Simulation summary

Rb2CaPbCl6 (space group P21/c)
functional: r2SCAN+rVV10
ΔE_hull: 18 meV per atom
cohesion energy: 3.70 eV atom⁻¹
volumetric mass density: 3.39 g/cc
heat of formation with spin-orbit effects included: -2.182 eV atom⁻¹

RbMnF₄ (space group P2₁/c, #14)
functional: r2SCAN+U
electric field gradient Vzz at Rb: 3.88 ×10²¹ V/m²
EFG asymmetry parameter η at the Rb site: 0.70
magnitude of the Rb quadrupole coupling constant: 12.5 MHz
Rb NQR frequency ν_NQR (highest line): 6.75 MHz

Ni₃SnSb₅ (space group P2/m, #10)
functional: DFT-r2SCAN
occupation n_3d per Ni atom: 8.9
barycentre of the filled part of the Ni 3d band referenced to the Fermi energy: -2.44 eV
occupation n_5s per Sn atom: 1.6
barycentre of the filled part of the Sn 5s band referenced to the Fermi energy: -7.08 eV
occupation n_5p per Sn atom: 2.6
barycentre of the filled part of the Sn 5p band referenced to the Fermi energy: -3.15 eV

Sr3Ni4Sn4 (space group I-43m)
functional: DFT-r2SCAN
bulk modulus B: 70 GPa